crystal & space group & theory & result & measured \\
\hline
Cs$_{2}$AsSe$_{2}$ & C2/m & r2SCAN+rVV10 & bulk modulus B 14 GPa & - \\
GaScY & I4/mmm & r2SCAN & atomic volume 24.1 Å³ per atom & - \\
BaSe$_{2}$ & Pa$\bar{3}$ & r2SCAN+rVV10 & crystal density 4.41 g cm⁻³; decomposition energy (negative if stable) 152 meV per atom; cohesive energy E$_{c}$ 4.02 eV/atom & BaSe2 (ThC2 type, C2/c): density 4.94 g/cm³ (X-ray diffraction) \\
Mo$_{2}$InS$_{4}$ & R32 & a learned potential, on a structure that the potential relaxed and DFT didn't & mean atomic volume of the structure optimised with a machine-learned potential and not with DFT 19.04 Å³ per atom; MLIP formation energy (MLIP-relaxed structure, no DFT relaxation) -0.757 eV/atom; MLIP energy above competing phases (MLIP-relaxed structure, no DFT relaxation) 53 meV per atom & - \\